Calculated properties

When Bi₂FeRuO₆ (R3) (1/1 superlattice) is calculated with PBE+U, the mean density of states in a window of roughly ±0.4 eV centred on EF is 0.368 states/eV per atom, the spin polarisation near the Fermi level is -59.15 % and the maximum spin magnetic moment on a single atom is 4.084 Bohr magnetons.

When a sheet of Sb2Se2Te (two layers, parallel, Se over Se) is calculated with DFT-r2SCAN (remark: doubtful), the IP is 4.62 eV.

We ran HSE06@PBE on a 2D slab of GaS (gallium monosulfide) (bilayer, 180° twist, S on top of S) and found that its CBM depth below vacuum is 3.57 eV.

When NaBiTe₂ (P3m1) is calculated with DFT-PBE, the lattice constant a is 5.331 Å, the unit-cell parameter c is 6.824 Å, the D_calc is 4.816 g cm⁻³, the ⟨dNN⟩ is 2.968 Å and the Te–neighbour distance averaged over the 4 closest atoms is 3.100 Å.

We ran DFT-r2SCAN on cubic Laves phase SrPd₂ (Fd3̄m) and found that its mean density of states in a window of roughly ±0.4 eV centred on EF is 0.393 states/eV per atom.

When ordered Hf₀.₅Zr₀.₅O₂ (Pc) is calculated with vdW-DF-cx, the cell volume per atom is 11.5 Å³ per atom.

We ran MS2 on a 2D slab of SnS₂ (stannic sulfide) (remark: doubtful: it includes the strain energy of another functional's geometry) and found that its formation energy is -0.52 eV/atom.

We ran r2SCAN+D3(BJ) on a 2D slab of PbI₂ (plumbous iodide) (2L, θ = 0°, I aligned over a deeper I atom) and found that its lattice constant a is 4.579 Å, its ⟨dNN⟩ is 3.244 Å, its thickness excluding van der Waals radii is 10.88 Å and its distance between the centres of the two layers is 7.122 Å.